First-principles data

* HfTi₂N₂O (I4mm, #107), (001) in-plane biaxial strain of -3%: DFT (LDA) density of states within about 0.2 eV of the Fermi level 0.380 states/eV per atom, energy relative to the unstrained cell 42.12 meV/atom, mean in-plane stress, positive in tension -23.56 GPa
* SrZrTe₆, two-dimensional crystal: DFT-PBEsol density of states within about 0.2 eV of the Fermi level 0.381 states/eV per atom
* W₅Mo₂ (Fmmm, #69): revPBE density of states within about 0.2 eV of the Fermi level 0.491 states/eV per atom
* TiNbMo₂ (Imm2, #44), +2.4% (001) biaxial strain, out-of-plane dimension fixed: DFT (LDA) density of states within about 0.2 eV of the Fermi level 0.949 states/eV per atom
* Co₄HfZrSi₄ (C2/m, #12), -2% uniaxial strain parallel to [100]: DFT-PBE density of states within about 0.2 eV of the Fermi level 0.541 states/eV per atom
* Mg₂ScPO₂ (I4/mmm, #139), 8 GPa: DFT-r2SCAN density of states within about 0.2 eV of the Fermi level 0.014 states/eV per atom
* ReNb (Pm-3m, #221), 4 GPa: LAK density of states within about 0.2 eV of the Fermi level 0.222 states/eV per atom, mean Fermi velocity 7.905 10⁵ m/s
* TaWSSe₃ (P3m1, #156), (0001) in-plane biaxial strain of -0.75%: PBE+D3(BJ) density of states within about 0.2 eV of the Fermi level 0.440 states/eV per atom, energy relative to the unstrained cell 1.784 meV/atom, mean in-plane stress, positive in tension -1.797 GPa